First-principles data

| Compound | Space group | Case | Functional | Remark | Result |
|---|---|---|---|---|---|
| CaCuSb | P4/nmm | - | OFR2 | - | density of states within about 0.4 eV of the Fermi level 0.144 states/eV per atom |
| IrIn | Pm-3m | - | DFT (LDA) | - | density of states within about 0.4 eV of the Fermi level 0.530 states/eV per atom |
| Sc3Hf2AlRh6 | Immm | - | AM05 | - | density of states within about 0.4 eV of the Fermi level 0.598 states/eV per atom |
| FeBe3 | P4/mmm | uniaxial [110] strain of -0.8% | r²SCAN+SOC | not the ground state | density of states within about 0.4 eV of the Fermi level 0.411 states/eV per atom; largest spin moment on one atom 1.575 μB; largest orbital moment on one atom, in size 0.025 μB |
| TiSb2Rh9 | P-3m1 | at the lattice parameters of TiV2Rh9 | optB86b-vdW | - | density of states within about 0.4 eV of the Fermi level 0.661 states/eV per atom |
| SrMgPdGe2 | F222 | - | r²SCAN+rVV10 | - | density of states within about 0.4 eV of the Fermi level 0.366 states/eV per atom |
| B2 VRu | - | - | DFT-r2SCAN | - | density of states within about 0.4 eV of the Fermi level 1.565 states/eV per atom |
| NbNi2 | Cmcm | - | TASK | - | density of states within about 0.4 eV of the Fermi level 0.548 states/eV per atom |
| SrAg4Zn | P-6m2 | - | DFT (LDA) | doubtful | density of states within about 0.4 eV of the Fermi level 0.377 states/eV per atom |
| Fe2AlGaGe2 | P4mm | - | WC | - | density of states within about 0.4 eV of the Fermi level 0.610 states/eV per atom |
| Nb2VAu2 | Fmmm | - | DFT-r2SCAN | - | density of states within about 0.4 eV of the Fermi level 0.690 states/eV per atom |
| Sc4CuAgGa6 | Fmm2 | - | DFT-PBEsol | - | density of states within about 0.4 eV of the Fermi level 0.544 states/eV per atom; highest zone-centre vibration of the computed cell 263.6 cm⁻¹ |
| Si5C | P-6m2 | -3% uniaxial deformation along [1-100], cell otherwise fixed | DFT-PBEsol | - | density of states within about 0.4 eV of the Fermi level 0.170 states/eV per atom; energy relative to the unstrained cell 7.598 meV/atom; uniaxial stress, positive in tension -5.141 GPa |
| WO2 | I4/mmm | - | DFT (LDA) | - | density of states within about 0.4 eV of the Fermi level 1.239 states/eV per atom; highest zone-centre vibration of the computed cell 580.0 cm⁻¹ |
| hexagonal HfB2 | - | - | HISS | - | density of states within about 0.4 eV of the Fermi level 0.084 states/eV per atom |
| Y2LuAlO | P4/mmm | - | DFT-PBEsol | - | density of states within about 0.4 eV of the Fermi level 0.553 states/eV per atom; highest zone-centre vibration of the computed cell 435.1 cm⁻¹ |
| PdNi2 | Fmmm | - | rMS-RPBEl | - | density of states within about 0.4 eV of the Fermi level 1.054 states/eV per atom; spin polarisation near the Fermi level -61.07 %; largest spin moment on one atom 0.783 μB |
| Ti2AgCu | P4mm | - | DFT-PBEsol | - | density of states within about 0.4 eV of the Fermi level 0.604 states/eV per atom |
| Ni2Pd7 | Fmmm | - | DFT-HSE06 | - | density of states within about 0.4 eV of the Fermi level 0.392 states/eV per atom; spin polarisation near the Fermi level -37.11 %; largest spin moment on one atom 1.432 μB |
| Ta2WAl9 | Fmmm | - | MS2 | - | density of states within about 0.4 eV of the Fermi level 0.324 states/eV per atom |
| Si5C3Ge2 | Imm2 | - | optB88-vdW | - | density of states within about 0.4 eV of the Fermi level 0.169 states/eV per atom |
| WGe5C6 | C222 | - | AM05 | - | density of states within about 0.4 eV of the Fermi level 0.323 states/eV per atom |
| CuWS4 | P2/c | - | DFT (LDA) | - | density of states within about 0.4 eV of the Fermi level 0.521 states/eV per atom |
| TiRh2 | P2/m | - | HISS | - | density of states within about 0.4 eV of the Fermi level 0.426 states/eV per atom |